{"compound": "amorphous InGaZnO₄ quenched at 270 K/ps", "system": "O atom (bonded to 1 Ga and 2 Zn; 3.46 Å from the defect) at an O vacancy (charge +2; the missing O was bonded to 3 In and 1 Zn; nearest metals In at 1.8 Å, Zn at 2.2 Å, In at 2.4 Å, In at 2.6 Å and Zn at 3.3 Å)", "method": "r²SCAN", "remark": "not checked against measurements; a learned potential made the glass; includes a lasting rearrangement of the glass; without the cell's charged background, about 0.2 eV higher per unit of positive charge; with the core hole its sign may differ", "initial-state O 1s binding-energy shift (relative to its element's mean in the defect-free film) [eV]": -0.24, "initial-state O 1s binding-energy shift (relative to the same atom without the defect) [eV]": -0.06}